Relaxed structures from a DFT study of Ge on Al's site at the threading screw (c-type) dislocation in AlN (P63mc)

They can include metastable forms and reference structures, such as a clean host or a free molecule. Learned potentials proposed many of the starting structures, and made any amorphous part.

The defect in the dipole's cell (Al335GeN336, charge -1), relaxed in r2SCAN:
672
Lattice="17.0646 -18.8737 2.4891 20.2065 18.8737 -2.4891 0 0 9.9566" pbc="T T T"
N 26.64 11.689 -1.422
N 15.801 14.367 -1.364
N 17.369 11.682 -1.348
N 20.452 11.699 -1.218
N 23.547 11.701 -1.243
N 18.887 14.417 -1.131
N 21.993 14.411 -1.069
Al 14.233 9.884 -1.029
Al 26.67 9.885 -0.874
Al 15.783 12.569 -0.855
Al 15.804 7.219 -0.824
Al 17.348 9.891 -0.775
N 20.416 17.118 -0.832
Al 25.118 7.196 -0.736
Al 20.45 9.895 -0.659
Al 23.558 9.896 -0.692
Al 25.112 12.585 -0.683
Al 18.902 7.193 -0.645
Al 22.01 7.196 -0.614
Al 18.887 12.599 -0.645
Al 21.998 12.593 -0.588
Al 17.302 15.301 -0.565
Al 17.354 4.503 -0.549
Al 20.461 4.499 -0.452
Al 23.579 4.5 -0.496
Al 20.429 15.289 -0.42
Al 18.917 1.81 -0.216
Al 22.034 1.808 -0.197
N 31.117 1.882 -0.145
N 4.905 4.509 -0.118
Al 1.776 0.89 0.061
Al 4.88 0.887 0.075
Al 35.918 0.888 0.085
N 7.973 4.611 0.093
Al 14.132 -0.921 0.206
Al 23.553 -0.873 0.162
Al 7.927 0.93 0.243
Al 32.693 0.943 0.155
N 9.327 2.071 0.166
N 32.808 4.522 0.16
Al 26.615 -0.898 0.339
Ge 29.612 -0.979 0.402
N 9.595 7.199 0.404
Al 15.778 -3.576 0.501
Al 6.443 3.597 0.473
N 11.155 9.881 0.549
N 11.069 -4.493 0.599
Al 25.1 -3.583 0.571
N 11.155 4.495 0.589
N 29.768 -4.535 0.667
Al 11.059 1.498 0.669
N 29.675 4.508 0.664
Al 12.672 -3.525 0.825
Al 31.284 3.527 0.841
Al 7.974 6.346 0.807
N 12.708 7.193 0.761
Al 26.618 -6.331 0.912
Al 9.441 3.767 0.879
N 28.182 7.205 0.883
N 14.262 9.882 0.873
Al 28.136 -3.692 0.999
N 31.297 -1.875 0.966
N 12.873 1.955 1.043
N 26.63 9.887 1.025
N 15.817 12.583 1.039
N 7.973 -4.48 1.05
N 14.283 4.546 1.101
N 26.605 4.509 1.146
N 15.819 7.201 1.077
N 17.364 9.892 1.123
Al 11.132 -6.279 1.176
N 9.553 -1.737 1.215
Al 11.116 6.297 1.168
N 25.075 7.202 1.158
N 20.449 9.898 1.241
N 23.538 9.905 1.208
N 25.088 12.603 1.219
Al 9.572 -8.986 1.315
Al 29.74 -6.31 1.265
N 4.892 -4.469 1.335
Al 29.773 6.279 1.271
N 18.903 7.18 1.255
N 21.993 7.19 1.288
Al 12.675 8.99 1.317
N 18.906 12.61 1.255
N 21.995 12.609 1.312
N 17.363 15.324 1.329
N 17.351 4.469 1.351
N 20.447 4.473 1.45
N 23.541 4.484 1.406
Al 8.013 -6.296 1.547
Al 9.561 -3.617 1.508
N 6.417 -1.77 1.518
N 28.127 1.786 1.467
Al 28.22 8.989 1.466
Al 14.235 11.676 1.459
N 20.449 15.311 1.479
Al 31.254 -3.606 1.563
N 3.33 -1.763 1.649
N 34.324 -1.721 1.562
N 15.777 1.746 1.588
N 25.062 1.783 1.611
Al 12.705 3.676 1.561
Al 14.238 6.339 1.576
Al 15.791 9 1.616
N 18.891 1.767 1.686
N 21.997 1.77 1.706
Al 28.181 3.648 1.657
Al 26.655 6.313 1.651
Al 25.101 8.994 1.721
Al 17.344 11.685 1.728
Al 26.649 11.659 1.661
Al 15.791 14.376 1.688
Al 17.339 6.294 1.816
Al 18.895 8.988 1.795
Al 21.999 8.995 1.834
Al 23.549 11.692 1.835
Al 6.459 -3.605 1.906
Al 15.778 3.605 1.921
Al 20.448 6.294 1.92
Al 23.554 6.302 1.875
Al 20.442 11.693 1.857
Al 18.879 14.393 1.944
N 17.319 -0.929 2.004
N 20.451 -0.922 2.006
N 1.778 0.931 1.962
N 4.886 0.934 1.98
N 35.917 0.944 1.98
Al 25.111 3.619 1.995
Al 21.992 14.387 2.008
Al 3.342 -3.593 2.058
N 14.108 -0.974 2.126
N 23.581 -0.922 2.067
N 7.933 0.943 2.107
N 32.687 1.038 2.081
Al 18.891 3.6 2.087
Al 22.003 3.603 2.11
Al 7.872 -0.884 2.217
N 26.717 -0.917 2.219
Al 32.692 -0.871 2.186
Al 10.669 -0.724 2.195
Al 14.144 0.946 2.193
Al 20.428 17.078 2.242
N 18.857 -14.372 2.311
N 18.886 -3.607 2.274
N 22.006 -3.605 2.303
Al 1.769 -0.903 2.348
Al 4.874 -0.907 2.32
Al 35.903 -0.897 2.325
Al 29.304 0.504 2.286
Al 17.328 0.911 2.348
Al 26.549 0.923 2.316
N 15.731 -14.367 2.389
N 15.762 -3.614 2.396
Al 20.446 0.913 2.391
Al 23.547 0.922 2.403
N 10.961 0.993 2.424
N 6.463 3.622 2.379
N 17.31 -11.681 2.499
N 20.422 -11.675 2.478
N 18.875 -8.983 2.519
N 17.325 -6.293 2.496
N 20.438 -6.288 2.451
N 25.128 -3.603 2.473
N 23.52 -11.646 2.605
N 15.766 -8.994 2.625
N 21.983 -8.972 2.559
N 23.556 -6.291 2.558
N 14.194 -11.667 2.671
N 25.102 -8.994 2.744
N 14.212 -6.332 2.691
N 12.643 -3.676 2.73
Al 15.755 -1.765 2.737
Al 18.891 -1.777 2.681
Al 22.016 -1.775 2.711
Al 3.332 1.784 2.654
Al 34.355 1.787 2.721
N 9.546 3.693 2.738
N 31.275 3.739 2.737
N 8.019 6.322 2.707
Al 17.297 -15.292 2.844
Al 20.406 -15.293 2.838
N 26.661 -6.319 2.81
Al 25.162 -1.76 2.848
Al 6.42 1.786 2.764
N 12.64 -8.982 2.877
Al 20.446 -4.47 2.93
N 28.227 -3.663 2.893
Al 14.184 -15.29 2.99
Al 18.867 -12.595 3.018
N 11.066 -11.668 2.979
Al 17.339 -4.474 2.975
Al 23.556 -4.468 3.03
Al 9.485 1.847 3.041
Al 4.896 4.485 2.957
Al 15.763 -12.593 3.111
Al 21.963 -12.585 3.074
Al 17.331 -9.895 3.137
Al 20.427 -9.883 3.107
Al 18.888 -7.179 3.075
Al 21.985 -7.17 3.11
N 11.085 -6.293 3.077
N 29.914 -1.035 3.09
N 11.156 6.27 3.069
Al 23.515 -9.869 3.228
N 9.531 -8.978 3.212
Al 15.794 -7.2 3.193
N 29.787 -6.305 3.167
Al 14.249 -4.533 3.179
Al 7.969 4.519 3.223
Al 32.878 4.552 3.21
N 29.731 6.327 3.172
N 12.71 8.962 3.217
Al 12.659 -12.583 3.35
Al 14.227 -9.886 3.313
Al 25.081 -7.193 3.293
Al 26.631 -4.511 3.315
Al 12.733 -1.952 3.316
Al 31.325 2.001 3.282
N 7.954 -6.322 3.447
N 9.422 -3.719 3.377
Al 28.366 -1.874 3.372
N 28.189 9.006 3.366
N 14.274 11.654 3.358
Al 26.633 -9.882 3.48
Al 12.68 -7.196 3.473
N 31.356 -3.565 3.467
N 12.673 3.52 3.459
N 28.045 3.81 3.5
N 14.252 6.267 3.471
Al 9.562 7.186 3.474
N 15.814 8.966 3.514
Al 11.119 -9.892 3.613
Al 28.194 -7.194 3.594
N 26.594 6.364 3.552
N 25.074 9.013 3.621
Al 11.123 9.877 3.628
N 17.378 11.665 3.624
N 26.632 11.682 3.562
N 15.863 14.344 3.574
Al 11.102 -4.505 3.664
Al 11.072 4.49 3.686
Al 29.745 4.532 3.744
N 17.353 6.264 3.715
N 18.91 8.971 3.694
N 21.996 8.99 3.736
N 23.544 11.709 3.735
Al 9.566 -7.201 3.833
Al 29.77 -4.519 3.762
N 6.423 -3.572 3.816
N 10.964 -1.376 3.794
N 29.583 1.496 3.754
N 15.792 3.561 3.812
N 20.448 6.274 3.82
N 23.532 6.289 3.778
N 20.456 11.694 3.759
N 18.911 14.398 3.847
N 25.071 3.593 3.906
Al 12.663 7.183 3.85
N 22.003 14.412 3.91
N 3.334 -3.566 3.958
N 18.893 3.572 3.986
N 21.986 3.576 4.01
Al 28.214 7.215 3.951
Al 14.231 9.872 3.953
N 7.898 -0.867 4.063
N 32.847 -0.81 4.091
N 14.137 0.867 4.109
Al 26.659 9.887 4.108
Al 15.801 12.556 4.112
N 20.452 17.113 4.145
Al 7.962 -4.589 4.165
Al 9.284 -2.05 4.202
Al 31.206 -1.763 4.235
N 1.785 -0.873 4.247
N 4.872 -0.873 4.22
N 35.956 -0.863 4.219
N 17.321 0.878 4.241
N 26.542 0.88 4.17
Al 27.93 2.097 4.246
Al 14.203 4.485 4.154
Al 15.78 7.185 4.154
Al 25.085 7.237 4.246
Al 17.344 9.876 4.201
N 20.439 0.883 4.29
N 23.529 0.887 4.304
Al 12.478 1.77 4.271
Al 26.596 4.629 4.279
Al 18.889 7.187 4.332
Al 20.445 9.892 4.319
Al 23.547 9.908 4.288
Al 18.894 12.585 4.333
Al 25.111 12.59 4.296
Al 4.892 -4.496 4.413
Al 17.321 4.492 4.427
Al 21.994 7.201 4.366
Al 21.998 12.595 4.391
Al 17.338 15.272 4.416
Al 20.44 4.499 4.526
Al 23.542 4.511 4.484
N 15.819 -1.82 4.633
N 18.911 -1.806 4.581
N 22.028 -1.806 4.61
Al 34.359 -1.783 4.613
N 3.373 1.813 4.555
Al 15.72 1.803 4.608
N 34.467 1.852 4.608
Al 20.444 15.285 4.558
N 17.3 -15.253 4.743
N 20.415 -15.259 4.739
Al 3.332 -1.801 4.732
Al 6.421 -1.805 4.652
N 6.509 1.809 4.666
N 20.457 -4.491 4.831
N 25.176 -1.807 4.751
Al 18.875 1.808 4.756
Al 21.99 1.813 4.792
Al 25.083 1.822 4.754
N 14.18 -15.232 4.884
N 18.873 -12.573 4.918
N 17.344 -4.5 4.875
N 23.58 -4.495 4.933
N 9.691 1.853 4.899
N 4.932 4.499 4.86
N 15.758 -12.563 5.01
N 21.981 -12.57 4.975
N 17.331 -9.888 5.036
N 20.437 -9.879 5.008
N 18.892 -7.188 4.976
N 22.002 -7.183 5.012
Al 1.808 0.89 5.04
Al 17.283 -17.087 5.142
N 23.541 -9.877 5.127
N 15.794 -7.217 5.091
N 14.274 -4.605 5.075
N 12.918 -2.066 5.149
Al 17.363 -0.88 5.076
Al 20.464 -0.88 5.08
Al 23.582 -0.877 5.13
Al 4.922 0.883 5.064
Al 35.987 0.895 5.054
N 31.602 2.129 5.091
N 8.053 4.51 5.114
N 32.915 4.648 5.105
N 12.65 -12.514 5.24
N 14.212 -9.863 5.211
N 25.11 -7.209 5.191
N 26.681 -4.536 5.203
Al 14.316 -0.925 5.231
Al 8.118 0.923 5.172
Al 32.961 0.947 5.197
N 28.353 -1.845 5.291
Al 26.731 -0.891 5.328
Al 18.86 -14.393 5.388
N 26.665 -9.897 5.379
N 12.652 -7.192 5.375
Al 18.903 -3.573 5.353
Al 22.009 -3.572 5.381
N 9.607 7.184 5.372
Al 15.755 -14.389 5.468
N 11.091 -9.87 5.513
N 28.231 -7.217 5.493
Al 20.443 -6.271 5.529
Al 15.803 -3.591 5.463
Al 6.469 3.579 5.467
N 11.154 9.864 5.526
Al 17.327 -11.693 5.577
Al 20.421 -11.686 5.555
Al 18.885 -8.981 5.595
Al 21.978 -8.973 5.638
Al 17.348 -6.281 5.57
Al 23.546 -6.275 5.635
N 11.091 -4.49 5.564
N 29.821 -4.547 5.647
Al 25.118 -3.576 5.558
Al 11.185 -1.497 5.647
Al 29.887 1.492 5.57
N 11.178 4.492 5.58
N 29.74 4.532 5.635
Al 14.23 -11.665 5.744
Al 23.509 -11.673 5.691
Al 15.797 -8.996 5.705
N 9.537 -7.187 5.734
N 12.705 7.178 5.747
Al 25.08 -8.992 5.822
Al 14.272 -6.341 5.783
Al 9.575 3.523 5.801
Al 8.013 6.289 5.777
Al 26.639 -6.307 5.885
Al 12.804 -3.763 5.86
Al 28.208 -3.626 5.924
Al 31.45 3.778 5.877
N 28.187 7.221 5.854
N 14.262 9.865 5.851
Al 12.679 -8.986 5.955
N 9.372 -1.951 6.014
N 14.272 4.479 6.037
N 15.814 7.179 6.05
N 26.642 9.91 6.008
N 15.846 12.525 6.013
Al 11.122 -11.668 6.064
Al 11.13 -6.293 6.141
N 7.962 -4.541 6.07
N 31.397 -1.845 6.148
N 28.062 1.964 6.068
N 25.079 7.221 6.147
N 17.371 9.868 6.1
N 12.691 1.737 6.204
N 26.616 4.565 6.179
Al 11.113 6.277 6.158
Al 29.78 6.307 6.241
N 18.907 7.175 6.233
N 20.454 9.895 6.22
N 23.541 9.913 6.188
N 18.913 12.598 6.235
N 25.099 12.615 6.195
Al 9.573 -8.982 6.29
Al 29.747 -6.315 6.261
N 4.894 -4.461 6.313
N 17.352 4.472 6.33
N 21.997 7.19 6.267
Al 12.675 8.977 6.296
N 22.001 12.611 6.292
N 17.366 15.295 6.324
N 20.454 4.473 6.428
N 23.549 4.48 6.384
Al 28.228 9.004 6.444
Al 14.237 11.66 6.43
Al 8.008 -6.332 6.549
Al 9.54 -3.672 6.533
Al 31.337 -3.67 6.506
N 34.434 -1.772 6.515
N 6.469 -1.74 6.549
N 15.826 1.774 6.512
Al 12.684 3.617 6.494
Al 14.233 6.295 6.531
N 20.456 15.31 6.457
N 3.354 -1.759 6.635
Al 28.206 3.665 6.61
Al 15.79 8.982 6.589
Al 26.672 11.694 6.639
N 18.909 1.771 6.658
N 22.017 1.772 6.692
N 25.143 1.762 6.651
Al 26.663 6.351 6.657
Al 25.108 9.013 6.704
Al 17.36 11.654 6.709
Al 15.832 14.281 6.696
Al 29.933 -0.96 6.767
Al 17.341 6.293 6.795
Al 18.902 8.98 6.775
Al 22.005 8.996 6.814
Al 20.451 11.69 6.837
Al 23.559 11.7 6.813
Al 6.466 -3.598 6.886
N 1.815 0.932 6.941
Al 15.785 3.609 6.899
Al 20.453 6.292 6.9
Al 23.561 6.302 6.854
Al 18.893 14.384 6.925
N 17.33 -17.051 7.04
Al 3.351 -3.59 7.041
N 17.358 -0.928 6.982
N 20.462 -0.921 6.982
N 23.573 -0.926 7.027
N 4.935 0.936 6.96
N 35.992 0.94 6.96
Al 25.128 3.617 6.978
Al 22.002 14.39 6.987
N 14.31 -0.94 7.097
Al 32.895 -0.893 7.146
N 32.973 0.942 7.057
N 8.143 0.979 7.093
Al 18.899 3.602 7.063
Al 22.013 3.604 7.094
Al 8.099 -0.941 7.159
N 26.716 -0.932 7.231
Al 11.581 0.717 7.183
N 30.079 0.755 7.169
Al 14.374 0.886 7.208
Al 20.436 17.078 7.223
N 18.877 -14.369 7.289
N 18.896 -3.607 7.254
N 22.007 -3.607 7.282
Al 1.795 -0.902 7.328
Al 4.916 -0.904 7.304
Al 35.953 -0.901 7.301
Al 17.367 0.913 7.323
Al 26.817 0.991 7.284
N 15.767 -14.351 7.367
N 20.442 -6.292 7.43
N 15.783 -3.617 7.369
N 11.279 -0.999 7.409
Al 20.466 0.914 7.369
Al 23.591 0.916 7.374
N 6.486 3.619 7.363
N 17.324 -11.674 7.477
N 20.435 -11.679 7.457
N 18.882 -8.984 7.497
N 21.991 -8.984 7.539
N 17.334 -6.295 7.472
N 23.554 -6.299 7.536
N 25.12 -3.612 7.457
N 23.543 -11.681 7.588
N 14.224 -11.626 7.645
N 15.778 -8.98 7.605
Al 3.364 1.785 7.63
N 25.1 -9.013 7.719
N 14.228 -6.317 7.684
N 12.699 -3.691 7.72
Al 18.91 -1.777 7.664
Al 22.016 -1.774 7.687
Al 6.494 1.769 7.701
Al 34.443 1.786 7.737
N 9.605 3.677 7.706
N 31.322 3.662 7.725
N 8.032 6.332 7.669
Al 17.321 -15.288 7.823
Al 20.426 -15.294 7.816
N 26.647 -6.362 7.779
N 28.191 -3.774 7.792
Al 15.824 -1.782 7.758
Al 25.118 -1.754 7.806
N 12.647 -8.968 7.856
Al 20.449 -4.474 7.909
Al 31.346 1.763 7.939
Al 4.909 4.479 7.939
Al 14.224 -15.27 7.955
Al 18.877 -12.594 7.997
N 11.087 -11.644 7.968
N 11.089 -6.267 8.043
Al 17.35 -4.479 7.951
Al 23.548 -4.476 8.01
Al 12.76 -1.847 8.029
Al 15.778 -12.58 8.086
Al 21.975 -12.597 8.056
Al 17.338 -9.89 8.117
Al 20.431 -9.888 8.086
Al 18.892 -7.181 8.054
Al 21.986 -7.179 8.089
N 11.161 6.293 8.06
N 29.734 6.271 8.142
Al 23.522 -9.893 8.205
N 9.537 -8.956 8.191
Al 15.805 -7.192 8.18
N 29.777 -6.334 8.156
Al 14.276 -4.516 8.207
Al 7.998 4.533 8.153
Al 32.888 4.498 8.225
N 12.712 8.976 8.196
Al 12.707 -12.516 8.342
Al 14.24 -9.862 8.295
Al 25.07 -7.217 8.27
Al 26.607 -4.569 8.278
Al 28.072 -2.021 8.283
Al 9.516 1.954 8.29
N 28.195 8.985 8.344
N 14.269 11.663 8.329
Al 12.683 -7.182 8.447
N 7.994 -6.263 8.444
N 31.429 -3.789 8.379
N 9.571 -3.519 8.432
N 12.826 3.72 8.363
N 14.293 6.323 8.432
Al 26.632 -9.9 8.456
N 29.831 -1.503 8.511
N 28.209 3.483 8.525
N 26.648 6.282 8.549
Al 9.564 7.191 8.458
N 15.824 8.989 8.489
Al 11.124 -9.871 8.595
Al 28.185 -7.214 8.575
Al 11.145 4.506 8.646
N 25.093 8.99 8.601
Al 11.121 9.876 8.606
Al 11.172 -4.489 8.662
Al 29.748 -4.53 8.722
Al 29.811 4.463 8.724
N 17.367 6.275 8.697
N 18.914 8.978 8.675
N 22.001 8.987 8.714
Al 9.582 -7.18 8.824
N 6.452 -3.555 8.777
N 11.285 1.375 8.777
N 15.825 3.575 8.808
N 20.459 6.274 8.799
N 23.55 6.277 8.752
Al 12.68 7.2 8.817
N 3.349 -3.564 8.94
N 25.106 3.572 8.868
Al 28.236 7.188 8.943
N 32.887 -0.892 9.012
N 18.916 3.573 8.962
N 22.012 3.576 8.992
Al 8.04 -4.481 9.125
Al 31.478 -2.077 9.094
N 8.105 -0.862 9.075
N 14.353 0.869 9.055
Al 9.76 -1.767 9.237
N 1.796 -0.874 9.228
N 4.921 -0.871 9.197
N 35.959 -0.87 9.204
N 17.38 0.879 9.222
N 26.783 0.885 9.212
Al 12.964 2.052 9.188
Al 26.702 4.486 9.221
Al 14.284 4.591 9.153
N 20.472 0.883 9.268
N 23.59 0.878 9.268
Al 4.919 -4.484 9.389
N 3.336 1.814 9.53
Al 6.52 -1.797 9.571
N 18.886 -1.803 9.565
N 22.007 -1.803 9.59
Al 34.379 -1.791 9.613
N 6.428 1.826 9.596
Al 15.826 1.809 9.648
Al 28.391 1.795 9.555
N 34.337 1.815 9.643
N 17.318 -15.252 9.725
N 20.431 -15.257 9.716
Al 3.359 -1.798 9.704
N 15.745 -1.804 9.66
N 25.101 -1.813 9.708
Al 25.183 1.811 9.667
N 20.444 -4.491 9.81
N 14.208 -15.243 9.861
N 18.875 -12.569 9.898
N 17.32 -4.492 9.854
N 23.561 -4.501 9.911
N 12.563 -1.852 9.886
N 15.761 -12.56 9.987
N 21.986 -12.574 9.956
N 17.323 -9.879 10.017
N 20.434 -9.879 9.987
N 18.881 -7.184 9.956
N 21.994 -7.185 9.989
Al 17.32 -17.086 10.126
N 23.537 -9.881 10.102
N 15.769 -7.19 10.078
N 14.197 -4.51 10.097
N 28 -2.057 10.135
Al 17.328 -0.878 10.066
Al 20.449 -0.879 10.062
N 12.655 -12.549 10.24
N 14.206 -9.867 10.194
N 25.093 -7.225 10.17
N 26.638 -4.588 10.179
N 12.637 -7.188 10.346
Al 18.888 -3.573 10.331
Al 15.766 -14.385 10.442
Al 18.871 -14.39 10.367
N 26.662 -9.897 10.358
Al 21.998 -3.572 10.359
Al 20.423 -11.686 10.534
N 11.087 -9.882 10.493
N 28.218 -7.224 10.476
Al 20.436 -6.27 10.508
Al 17.326 -11.687 10.555
Al 18.881 -8.979 10.575
Al 21.976 -8.974 10.615
Al 17.335 -6.274 10.554
Al 23.537 -6.279 10.613
Al 14.23 -11.674 10.731
Al 23.514 -11.674 10.662
Al 15.785 -8.983 10.685
N 9.54 -7.185 10.721
Al 25.074 -8.999 10.8
Al 14.231 -6.29 10.756
Al 12.673 -8.983 10.934
Al 11.118 -11.688 11.038
N 17.281 -17.059 12.027
